DFT results

LDA run on YbGa2Al2 (I4/mmm) finished: density of states within about 0.2 eV of the Fermi energy = 0.414 states/eV per atom
PBEsol run on Fe5Sn (C2/m), no spin finished: density of states within about 0.2 eV of the Fermi energy = 1.571 states/eV per atom, energy relative to the ferromagnetically initialized state = 176.8 meV per Fe atom
r2SCAN run on AuIn4Pd5 (P4/mmm, no. 123) finished: density of states within about 0.2 eV of the Fermi energy = 0.330 states/eV per atom
LDA run on As3Ba (C2/m, no. 12) finished: density of states within about 0.2 eV of the Fermi energy = 0.121 states/eV per atom
HISS run on FeMn4Ni4Pt (P4mm, no. 99) finished: density of states within about 0.2 eV of the Fermi energy = 0.195 states/eV per atom, spin polarisation of the electronic states near the Fermi level = 14.57 %, maximum local spin moment = 4.179 Bohr magnetons
PBEsol run on AlMo2Ti3 (P4/mmm, no. 123), at 12 GPa finished: density of states within about 0.2 eV of the Fermi energy = 0.988 states/eV per atom
HSE06 run on Al2AsInN2 (P3m1, no. 156), on the lattice of InAl2N2P finished: density of states within about 0.2 eV of the Fermi energy = 0.063 states/eV per atom
PBEsol run on SrCuSi2 (Cmcm) finished: density of states within about 0.2 eV of the Fermi energy = 0.357 states/eV per atom